Q: What does r2SCAN+rVV10 give for Sc5Si2Te (I4/mcm, #140)?
A: The formation energy is -0.86 eV per atom.

Task: estimate the r2SCAN result for MgSO4 (Cmcm, #63).
Answer: change of the gap with temperature near 300 K at a fixed lattice, with r2SCAN's phonons -0.919 meV/K